Computed values

We ran B3LYP-D4/C-PCM with no outer waters on [VO2Cl(OH)]⁻(aq) (tetrahedral, singlet) and found that its V–Cl bond length is 2.257 Å, its V–O_oxo distance is 1.622 Å and its V–OH distance is 1.808 Å.
We ran r²SCAN-D4//ωB97X-D3(BJ) on SnF(NH2)2⁺ formation from gas-phase SnF2(NH2)2 (e⁻ + SnF2(NH2)2 → SnF(NH2)2⁺ + F + 2e⁻) (remark: not checked against measurements) and found that its thermochemical threshold E_th(0 K) is 12.46 eV.
We ran DFT-HSE06 on an isolated Ti adatom on a freestanding 2H-phase WS2 monolayer biaxially stretched by 4% (remark: a charge is only barely stable) and found that its maximum stable charge state is 2 e and its lower end of the range of stable charges is 0.00 e.
We ran optB86b-vdW on a bilayer of H-MoSTe (S-Mo-Te from the bottom) on MoSe2 in AbA BcB stacking (sites lettered from the bottom, anions in capitals, strained to a common lattice) (remark: not checked against measurements; sensitive to the choice of valence shells) and found that its van der Waals gap (distance between facing atomic planes) is 3.010 Å.